## thermal ALD of Rh on Rh(111) from [RhCl(CO)2]2, then N2H4, doses: 10 Pa for 2 s then 100 Pa for 10 s, with 5 s purges
a mean-field microkinetic model on RPBE//rev-vdW-DF2 (worse than guessing on published processes) results
remark: this model missed its lab check; the model has no sink for the precursor's carbon, so any that stays limits growth; unlimited, CVD-like growth from an endless supply of gas
net Rh deposition per ALD cycle at 200 °C: 6.6 atoms/nm²
net Rh deposition per ALD cycle at 300 °C: 540 atoms/nm²

## alpha-cristobalite SiO2 (101) surface carrying 4.9 × 10¹⁴ single silanols/cm², band of the antisymmetric C-H stretch of CH2 bonded to C and N (2 modes per cell) at the reacting site after the step O-SiMe3* + SiH2(NEt2)2 → O-SiH2(NEt2)* + SiMe3(NEt2) (earlier: SiMe3(NMe2) binds at O-H and loses NMe2 as HNMe2), cell covering 1.6 square nanometres
r2SCAN+rVV10 results
remark: such values missed their lab check in r2SCAN+rVV10; the product may have lower forms
harmonic wavenumber of the lowest mode in the band: 3056 cm⁻¹
position of the band's highest-lying mode in the harmonic approximation: 3067 cm⁻¹